First-principles data

[BEEF-vdW against the same mixture] tetragonal La3 Ni4 Si4 (space group I4/mmm, #139), compare: mixture: formation energy from competing phases (BEEF-vdW) = 23 meV per atom